Simulation summary

P at the [1-100](11-22) STGB in hcp Ru (tilt axis [1-100], boundary plane (11-22)), 1 solute atom per 0.95 nm² by r2SCAN (remark: not checked against measurements; the host has moments that may be an artifact) → free-surface segregation energy from a substitutional site in bulk Ru (negative if bound) (solute at its most stable site on either fracture surface) -3.21 eV